Simulation summary

amorphous InGaZnO4 of low density (4.75 g/cm³), mean spectrum of 8 random O atoms, defect-free, quenched sample 1, 1 eV broadening, energy scale calibrated to ZnO's measured peak / r2SCAN with half a core hole (remark: such values missed their lab check; a learned potential made the glass) / onset of the O K-edge absorption (where the cross-section reaches 0.25 Mb) 531.60 eV / centroid of the O K-edge absorption (over 528 to 548 eV) 538.78 eV / peak energy of the O K-edge absorption (the only peak) 535.3 eV
amorphous In-Ga-Zn-O (In:Ga:Zn = 4:1:1), mean spectrum of 8 random O atoms, defect-free, quenched sample 2, 1 eV broadening, energy scale calibrated to ZnO's measured peak / r2SCAN with half a core hole (remark: such values missed their lab check; a learned potential made the glass) / onset of the O K-edge absorption (where the cross-section reaches 0.25 Mb) 531.73 eV / centroid of the O K-edge absorption (over 528 to 548 eV) 538.68 eV / peak energy of the O K-edge absorption (1st of 2 peaks) 535.0 eV / peak energy of the O K-edge absorption (2nd of 2 peaks) 537.1 eV
amorphous In-Ga-Zn-O (In:Ga:Zn = 2:1:2), O atom (neighbours In at 2.09 Å (which has 5 O), In at 2.12 Å (4 O), In at 2.23 Å (6 O), In at 2.47 Å (7 O); 2.52 Å from the defect) at an O vacancy (charge 0; the missing O was bonded to 3 In; nearest metals In at 1.8 Å, In at 1.9 Å, In at 2.5 Å, In at 3.2 Å and Zn at 3.5 Å), 1 eV broadening, energy scale calibrated to ZnO's measured peak / r2SCAN with a full core hole (remark: such values missed their lab check; a learned potential made the glass) / onset of the O K-edge absorption (where the cross-section reaches 0.25 Mb) 531.30 eV / centroid of the O K-edge absorption (over 528 to 548 eV) 538.23 eV / peak energy of the O K-edge absorption (1st of 3 peaks) 533.6 eV / peak energy of the O K-edge absorption (2nd of 3 peaks) 538.8 eV / peak energy of the O K-edge absorption (3rd of 3 peaks) 543.4 eV
amorphous In-Ga-Zn-O (In:Ga:Zn = 10:1:1), O atom (neighbours In at 2.08 Å (which has 4 O), Zn at 2.09 Å (5 O), In at 2.11 Å (5 O), In at 2.52 Å (6 O)), defect-free, quenched sample 3, 1 eV broadening, energy scale calibrated to ZnO's measured peak / r2SCAN with a full core hole (remark: such values missed their lab check; a learned potential made the glass) / onset of the O K-edge absorption (where the cross-section reaches 0.25 Mb) 531.18 eV / centroid of the O K-edge absorption (over 528 to 548 eV) 538.22 eV / peak energy of the O K-edge absorption (1st of 4 peaks) 533.2 eV / peak energy of the O K-edge absorption (2nd of 4 peaks) 534.7 eV / peak energy of the O K-edge absorption (3rd of 4 peaks) 536.5 eV / peak energy of the O K-edge absorption (4th of 4 peaks) 543.5 eV
amorphous Ga2O3 (a-Ga2O3), O atom (neighbours Ga at 1.87 Å (which has 4 O), Ga at 1.89 Å (4 O), Ga at 1.90 Å (5 O); 2.65 Å from the defect) at an O vacancy (charge 0; the missing O was bonded to 3 Ga; nearest metals Ga at 1.5 Å, Ga at 1.6 Å, Ga at 2.5 Å, Ga at 3.3 Å and Ga at 3.3 Å), 1 eV broadening, energy scale calibrated to ZnO's measured peak / LAK with a full core hole on r2SCAN geometries (remark: such values missed their lab check; a learned potential made the glass) / onset of the O K-edge absorption (where the cross-section reaches 0.25 Mb) 532.86 eV / centroid of the O K-edge absorption (over 528 to 548 eV) 538.75 eV / peak energy of the O K-edge absorption (1st of 4 peaks) 534.6 eV / peak energy of the O K-edge absorption (2nd of 4 peaks) 539.5 eV / peak energy of the O K-edge absorption (3rd of 4 peaks) 541.9 eV / peak energy of the O K-edge absorption (4th of 4 peaks) 546.2 eV
amorphous In-Ga-Zn-O (In:Ga:Zn = 3:1:1), O atom (neighbours In at 2.05 Å (which has 6 O), In at 2.07 Å (5 O), In at 2.09 Å (6 O)), defect-free, quenched sample 2, 1 eV broadening, energy scale calibrated to ZnO's measured peak / LAK with a full core hole on r2SCAN geometries (remark: such values missed their lab check; a learned potential made the glass) / onset of the O K-edge absorption (where the cross-section reaches 0.25 Mb) 531.42 eV / centroid of the O K-edge absorption (over 528 to 548 eV) 538.62 eV / peak energy of the O K-edge absorption (1st of 4 peaks) 533.0 eV / peak energy of the O K-edge absorption (2nd of 4 peaks) 535.5 eV / peak energy of the O K-edge absorption (3rd of 4 peaks) 538.0 eV / peak energy of the O K-edge absorption (4th of 4 peaks) 547.2 eV
amorphous In-Ga-Zn-O (In:Ga:Zn = 1:1:4), O atom (neighbours Ga at 1.82 Å (which has 4 O), Zn at 1.95 Å (4 O), In at 2.16 Å (5 O)), defect-free, quenched sample 3, 1 eV broadening, energy scale calibrated to ZnO's measured peak / r2SCAN with half a core hole (remark: such values missed their lab check; a learned potential made the glass) / onset of the O K-edge absorption (where the cross-section reaches 0.25 Mb) 531.84 eV / centroid of the O K-edge absorption (over 528 to 548 eV) 538.78 eV / peak energy of the O K-edge absorption (1st of 3 peaks) 536.2 eV / peak energy of the O K-edge absorption (2nd of 3 peaks) 542.4 eV / peak energy of the O K-edge absorption (3rd of 3 peaks) 545.5 eV
amorphous In-Ga-Zn-O (In:Ga:Zn = 1:2:1), O atom (neighbours Ga at 1.85 Å (which has 4 O), Ga at 1.97 Å (5 O), In at 2.10 Å (5 O)), defect-free, quenched sample 2, 1 eV broadening, energy scale calibrated to ZnO's measured peak / r2SCAN with half a core hole (remark: such values missed their lab check; a learned potential made the glass) / onset of the O K-edge absorption (where the cross-section reaches 0.25 Mb) 532.42 eV / centroid of the O K-edge absorption (over 528 to 548 eV) 538.82 eV / peak energy of the O K-edge absorption (the only peak) 537.0 eV
a-In-Ga-O (cation ratio In:Ga = 1:1), O atom (neighbours Ga at 1.83 Å (which has 4 O), Ga at 1.87 Å (4 O), In at 2.09 Å (5 O)), defect-free, quenched sample 3, 1 eV broadening, energy scale calibrated to ZnO's measured peak / LAK with a full core hole on r2SCAN geometries (remark: such values missed their lab check; a learned potential made the glass) / onset of the O K-edge absorption (where the cross-section reaches 0.25 Mb) 532.74 eV / centroid of the O K-edge absorption (over 528 to 548 eV) 538.58 eV / peak energy of the O K-edge absorption (1st of 3 peaks) 535.1 eV / peak energy of the O K-edge absorption (2nd of 3 peaks) 537.1 eV / peak energy of the O K-edge absorption (3rd of 3 peaks) 546.8 eV
amorphous In-Ga-Zn oxide (In:Ga:Zn = 3:1:2), O atom (neighbours Zn at 1.86 Å (which has 3 O), In at 2.17 Å (5 O), In at 2.21 Å (5 O), Zn at 2.35 Å (5 O)), defect-free, quenched sample 3, 1 eV broadening, energy scale calibrated to ZnO's measured peak / r2SCAN with a full core hole (remark: such values missed their lab check; a learned potential made the glass) / onset of the O K-edge absorption (where the cross-section reaches 0.25 Mb) 531.53 eV / centroid of the O K-edge absorption (over 528 to 548 eV) 538.26 eV / peak energy of the O K-edge absorption (1st of 3 peaks) 533.4 eV / peak energy of the O K-edge absorption (2nd of 3 peaks) 536.7 eV / peak energy of the O K-edge absorption (3rd of 3 peaks) 538.3 eV
amorphous In-Ga-Zn-O (In:Ga:Zn = 1:3:6), O atom (neighbours Zn at 1.97 Å (which has 4 O), Zn at 2.00 Å (4 O), In at 2.03 Å (5 O); 2.81 Å from the defect) at an O vacancy (charge 0; the missing O was bonded to 1 In, 2 Ga and 1 Zn; nearest metals Ga at 1.6 Å, Ga at 1.7 Å, Zn at 1.8 Å, In at 2.8 Å and Ga at 3.2 Å), 1 eV broadening, energy scale calibrated to ZnO's measured peak / LAK with a full core hole on r2SCAN geometries (remark: such values missed their lab check; a learned potential made the glass) / onset of the O K-edge absorption (where the cross-section reaches 0.25 Mb) 530.56 eV / centroid of the O K-edge absorption (over 528 to 548 eV) 538.62 eV / peak energy of the O K-edge absorption (1st of 3 peaks) 533.9 eV / peak energy of the O K-edge absorption (2nd of 3 peaks) 538.2 eV / peak energy of the O K-edge absorption (3rd of 3 peaks) 540.6 eV
amorphous In-Ga-Zn-O (In:Ga:Zn = 1:3:2), O atom (neighbours Ga at 1.81 Å (which has 4 O), In at 2.11 Å (5 O), In at 2.34 Å (5 O); 2.06 Å from the defect) at an O vacancy (charge +2; the missing O was bonded to 1 In, 1 Ga and 1 Zn; nearest metals Zn at 1.7 Å, Ga at 2.0 Å, In at 2.3 Å, Ga at 2.6 Å and Ga at 2.8 Å), 1 eV broadening, energy scale calibrated to ZnO's measured peak / r2SCAN with half a core hole (remark: such values missed their lab check; a learned potential made the glass) / onset of the O K-edge absorption (where the cross-section reaches 0.25 Mb) 531.40 eV / centroid of the O K-edge absorption (over 528 to 548 eV) 538.52 eV / peak energy of the O K-edge absorption (1st of 3 peaks) 533.9 eV / peak energy of the O K-edge absorption (2nd of 3 peaks) 536.3 eV / peak energy of the O K-edge absorption (3rd of 3 peaks) 540.6 eV
amorphous In-Ga oxide (In:Ga = 3:1), O atom (of a hydroxyl; neighbours In at 2.08 Å (which has 5 O), In at 2.19 Å (6 O); H at 0.970 Å; 0.97 Å from the defect) at interstitial H (charge +1; as a hydroxyl; nearest metals In at 2.6 Å, In at 2.6 Å, Ga at 2.8 Å, In at 2.8 Å and In at 3.2 Å), 1 eV broadening, energy scale calibrated to ZnO's measured peak / r2SCAN with a full core hole (remark: such values missed their lab check; a learned potential made the glass; includes a lasting rearrangement of the glass) / onset of the O K-edge absorption (where the cross-section reaches 0.25 Mb) 533.25 eV / centroid of the O K-edge absorption (over 528 to 548 eV) 539.04 eV / peak energy of the O K-edge absorption (1st of 3 peaks) 535.1 eV / peak energy of the O K-edge absorption (2nd of 3 peaks) 538.4 eV / peak energy of the O K-edge absorption (3rd of 3 peaks) 544.1 eV